DFT results

W4S7Se (P3m1), +3.6% shear strain between [1-100] and [0001]
functional: PBE+D3(BJ)
remark: doubtful: the k-points may have missed a band edge, or a crossing of bands
electron effective mass: 0.55 m₀

Ba3Pb2O7 (barium lead oxide) (I4/mmm, tetragonal)
functional: DFT-r2SCAN
mean atomic volume: 17.1 Å^3/atom

TiNb3Ru4 (Cmmm), +2% uniaxial strain along [100]
functional: SCAN
mean density of states in a window of roughly ±0.2 eV centred on EF: 0.952 states/eV per atom

LaSbFe2O6 (R32, rhombohedral)
functional: SCAN
mean density of states in a window of roughly ±0.2 eV centred on EF: 0.334 states/eV per atom
spin polarization near EF: -34.28 %
highest spin moment of any atom: 3.832 μB

Hf3Co3GeSi2 (P-62m)
functional: DFT-r2SCAN
remark: doubtful: it includes the strain energy of another functional's geometry
formation energy: -0.70 eV per atom

BaSrZr2O6 (barium strontium zirconium oxide) (Fm-3m, cubic)
functional: HSE06@PBE
computed band gap Eg: 5.15 eV

KN3 (P4/mmm), on the lattice of RbN3
functional: DFT-r2SCAN
electron effective mass: 0.74 m₀

Mg2GeO2Te2 (Cm, monoclinic)
functional: DFT-PBEsol
mean atomic volume: 20.3 Å^3/atom